Computed values

C2CoMn [No. 6]; PET-OMat-S (machine-learned potential); energy of formation 0.44 eV/atom
magnesium scandium selenide [No. 82]; DFT-HSE06; elastic constant C33 33.90 GPa; elastic constant C44 13.28 GPa; Poisson's ratio (Hill average) 0.327; longitudinal speed of sound in a polycrystal 3.238 km/s; transverse speed of sound in a polycrystal 1.643 km/s; elastic Debye temperature 176.7 K
neptunium triiodide [No. 176]; AM05+U; largest spin moment on one atom 4.066 μB
4H-germanium, strained +1.5% in shear between [0001] and [11-20]; SCAN (remark: doubtful: the gap is so narrow that the bands may be crossed or inverted); calculated band gap 0.05 eV
ordered Ga2.5Al1.5N3As [No. 8]; DFT-PBEsol; volume 13.4 Å³/atom
FGeSr [No. 166]; PBEsol+D3; elastic constant C13 34.90 GPa; elastic constant C33 99.50 GPa; elastic constant C44 41.87 GPa; Poisson's ratio (Hill average) 0.251; longitudinal speed of sound in a polycrystal 4.786 km/s; transverse speed of sound in a polycrystal 2.760 km/s
W5Ge [Cmmm]; optB88-vdW; density of states within about 0.2 eV of the Fermi level 0.717 states/eV per atom
Co2CrMnZr2 [No. 63]; PET-OMat-S (machine-learned potential); shear modulus (Hill average) 58.91 GPa; Young's modulus (Hill average) 155.8 GPa; Poisson's ratio (Hill average) 0.322; longitudinal speed of sound in a polycrystal 5.333 km/s; transverse speed of sound in a polycrystal 2.732 km/s; elastic Debye temperature 375.6 K